Calculated properties

At the RPBE//rev-vdW-DF2 level, NH3 adsorbed on Mo(110) precovered with 1.7 PhEt per nm² (1.75 nm² cell, PhEt: ethylbenzene) (remark: the same calculation in rev-vdW-DF2 missed its lab check on clean surfaces; the search may have missed a lower arrangement of the layer; the clean surface's cell may differ in width) shows a weakening of adsorption relative to the clean surface (positive if weaker) of 0.38 eV.
According to r2SCAN+rVV10//rev-vdW-DF2, Ru(EtCp)(dmpd) adsorbed on Ru(0001) precovered with 1.3 dmpd per nm² (1.59 nm² cell, dmpd: 2,4-dimethylpentadienyl) (remark: the same calculation in rev-vdW-DF2 missed its lab check on clean surfaces; it binds differently on the clean surface) has a weakening of adsorption relative to the clean surface (positive if weaker) of 0.45 eV.